Q: What does DFT-r2SCAN give for interstitial F in zinc-blende CdS (F-43m)?
A: The net atomic charge of F from Bader analysis, defect charge state +1 is -0.67 e and the net atomic charge of F from Bader analysis, defect charge state -1 is -0.82 e.